First-principles data

compound  symmetry  case  functional  remark  result
Co3AuN  Pm-3m, #221  neutral V_Au, 35-atom supercell, referenced to the pure elements  GGA-PBEsol  -  formation energy 1.56 eV
Y<sub>3</sub>PtAl<sub>3</sub>Ge<sub>2</sub> (10-10) surface  P-62m, #189  18.0 Å slab  r²SCAN  -  surface energy per unit area 1.06 J/m^2
AuAl<sub>8</sub> (100) surface  I4/mmm, #139  8.5 Å slab  LDA  doubtful  average DOS within approximately ±0.2 eV of the Fermi level 0.401 states/eV per atom
MgIn<sub>2</sub>Ga<sub>9</sub>  P4/mmm, #123  Pb<sub>In</sub>, 1 in every 8 substituted  GGA-PBEsol  doubtful  substitutional energy 0.21 eV
GdLa<sub>2</sub>O<sub>3</sub> (10-10) surface  P-3m1, #164  12.2 Å slab  GGA-PBEsol  -  total magnetic moment per atom 1.16 μB per atom
AuGaTe<sub>2</sub>  I-42d, #122  -  GGA-PBEsol  -  formation energy from the elements -0.18 eV atom⁻¹
PdNiAu<sub>6</sub> (100) surface  I4/mmm, #139  6.0 Å slab  GGA-PBEsol  -  total magnetic moment per atom 0.06 μB per atom
Mn<sub>3</sub>Co (0001) surface  P6<sub>3</sub>/mmc, #194  3.9 Å slab  r²SCAN  -  vacuum work function 5.06 eV
barium copper sulfur fluoride  -  (100) thin film, approximately 8 Å thick, with H on the outermost F sites  GGA-PBEsol  -  VBM depth below vacuum 3.67 eV
PtSi3As2  P1  Pd substituting for Pt (site 2 of 2), 1 in 6  optB88-vdW  doubtful: it includes the strain energy of another functional's geometry  substitutional energy 0.86 eV
Fe2Ir  C2/m  (001) surface, 5.8 Å film  GGA-PBEsol  -  vacuum work function 5.19 eV
ScRhCoIn  F-43m  neutral Sc-on-Rh antisite, 32-atom cell, from the pure elements  r²SCAN  -  formation energy 1.68 eV
Ag<sub>4</sub>Al<sub>3</sub>  R3, #146  neutral H<sub>i</sub>, 28-atom host supercell  WC  -  average DOS within approximately ±0.4 eV of the Fermi level 0.302 states/eV per atom
W<sub>3</sub>Se<sub>2</sub>Te<sub>4</sub>  P3m1, #156  As<sub>Se</sub> (site 2 of 2), 1 in every 8 substituted  BEEF-vdW  -  computed highest occupied to lowest unoccupied eigenvalue gap 0.000 eV
RbBrF  I4/mmm, #139  -  HSE  -  mean atomic volume 27.6 Å3/atom
NdTeCl  P4/nmm, #129  -  r²SCAN  -  total magnetic moment per atom 1.00 μB per atom